Calculated properties

Co6Si2B in P-62m was studied in r²SCAN, where its maximum local magnetic moment equals 1.48 Bohr magnetons, its volume magnetization μ<sub>0M</sub> equals 0.00 T, its absolute spin polarisation at the Fermi level equals 0.00 % and its min(E<sub>non</sub>-FM) − E<sub>FM</sub> equals -8 meV per magnetic atom.
Within r²SCAN, orthorhombic La<sub>3</sub>Ag<sub>3</sub>Al<sub>2</sub> in Cmcm (remark: the magnetic order is undecided) is found to have a maximum local magnetic moment of 0.08 Bohr magnetons, a volume magnetization μ<sub>0M</sub> of 0.04 T and an absolute spin polarisation at the Fermi level of 11 %.
Within r2SCAN+U, monoclinic FeGa<sub>6</sub>CrO<sub>12</sub> in C2/c is found to have a maximum local magnetic moment of 3.77 Bohr magnetons, a volume magnetization μ<sub>0M</sub> of 0.00 T and a min(E<sub>non</sub>-FM) − E<sub>FM</sub> of -37 meV per magnetic atom.
monoclinic BiRu<sub>2</sub>O<sub>5</sub> in P2<sub>1</sub>/c was studied in r2SCAN+rVV10, where its maximum local magnetic moment equals 0.73 Bohr magnetons, its volume magnetization μ<sub>0M</sub> equals 0.06 T, its absolute spin polarisation at the Fermi level equals 35 % and its min(E<sub>non</sub>-FM) − E<sub>FM</sub> equals 14 meV per magnetic atom.